Computed values

Si(100)-(2×1), with one NH2 and one H on each dimer, and every NH2 on the same side of the row, F atom (bonded to Si of the surface; one of 2 alike) of reacted SF6 (split into F4S (with no bond to the surface) and 2 × F (on Si)), coverage 0.85 per nm²; HSE06 ΔSCF on r2SCAN+rVV10 geometries (remark: its lab check passed, but had no case like this; other products may be lower); core-level F 1s binding energy (from the vacuum level of the adsorbate-free surface, calibrated to one measured line): 689.83 eV
amorphous Al2O3 on amorphous SiO2, added F atom (bonded to 2 Al at 1.90 to 1.91 Å with an angle of 169°; 2.9 Å into the amorphous Al2O3 from the interface) at an O vacancy with added 2 F (charge 0; 1.8 Å into the amorphous Al2O3 from the interface) in a stack; HSE06 ΔSCF (remark: atoms' shifts narrowly missed their lab check; one small model of the interface; includes a wider rearrangement of the stack); core-level F 1s binding energy (from the valence band maximum of amorphous Al2O3, calibrated to one measured line): 683.72 eV
clean anatase TiO₂(101), F atom (bonded to Mo, and to Ti of the surface; one of 2 alike) of intact adsorbed MoF6, coverage 0.86 × 10¹⁴ cm⁻²; r2SCAN ΔSCF on r2SCAN+rVV10 geometries (remark: its lab check passed, but had no case like this; at best metastable, as a reacted form is lower); core-level F 1s binding energy (from the vacuum level of the adsorbate-free surface, calibrated to one measured line): 690.65 eV
Al(111) (clean surface), F atom (in C4F4; bonded to C; one of 4 alike) of reacted hexafluorobutadiene (split into 2 × F (on Al) and C4F4 (on Al)), coverage 0.91 × 10¹⁴ cm⁻²; r2SCAN ΔSCF on r2SCAN+rVV10 geometries (remark: its lab check passed, but had no case like this; other products may be lower); core-level F 1s binding energy (from the Fermi level, calibrated to one measured line): 685.38 eV
bare Si0.5Ge0.5(100), with buckled dimers (p(2×2)), F atom (in F3Si; bonded to Si; one of 3 alike) of reacted SiF4 (split into F3Si (on Ge) and F (on Si)), coverage 0.82 per nm²; HSE06 ΔSCF on r2SCAN+rVV10 geometries (remark: its lab check passed, but had no case like this; one random arrangement of the alloy; other products may be lower); core-level F 1s binding energy (from the vacuum level of the adsorbate-free surface, calibrated to one measured line): 691.62 eV
hydroxylated monoclinic HfO₂(1̄11) surface (2.3 terminal OH/nm², 2.3 bridging OH/nm²), F atom (bonded to S; 2.4 Å above the adsorbate-free surface's top heavy atom; one of 2 alike) of intact adsorbed SF4, coverage 0.76 × 10¹⁴ cm⁻²; PBEsol ΔSCF on r2SCAN+rVV10 geometries (remark: its lab check passed, but had no case like this; partly dissociated, with a bond stretched by over 18%; at best metastable, as a reacted form is lower); core-level F 1s binding energy (from the vacuum level of the adsorbate-free surface, calibrated to one measured line): 692.77 eV
(2×1)-reconstructed Ge(100) surface with each dimer atom capped by one H, F atom (bonded to Ge of the surface; F-surface Ge 1.80 Å) of reacted XeF2 (split into Xe (with no bond to the surface) and 2 × F (on Ge)), coverage 0.78 × 10¹⁴ cm⁻²; HSE06 ΔSCF on r2SCAN+rVV10 geometries (remark: its lab check passed, but had no case like this; other products may be lower); core-level F 1s binding energy (from the vacuum level of the adsorbate-free surface, calibrated to one measured line): 688.48 eV
bare hexagonal La2O3(0001), F atom (bonded to Mo, and to 2 La of the surface; one of 2 alike) of intact adsorbed MoF6, coverage 0.83 per nm²; HSE06 ΔSCF on r2SCAN+rVV10 geometries (remark: its lab check passed, but had no case like this; partly dissociated, with a bond stretched by over 18%; at best metastable, as a reacted form is lower; a bond of the surface opens; a little less sure, as it converged slowly); core-level F 1s binding energy (from the vacuum level of the adsorbate-free surface, calibrated to one measured line): 689.11 eV